| Compound | Space group | Method | Result |
|---|---|---|---|
| TbPdTl | P-62m | r2SCAN | electric field gradient Vzz at Tl -18.5 ×10²¹ V/m²; electric field gradient asymmetry η at the thallium nucleus 0.28 |
| CrRh4AgGa2 | P4/mmm | r2SCAN | gallium 4s occupation number per atom 1.2; occupied Ga 4s band center relative to the Fermi level -7.08 eV; gallium 4p occupation number per atom 2.2; occupied Ga 4p band center relative to the Fermi level -3.80 eV |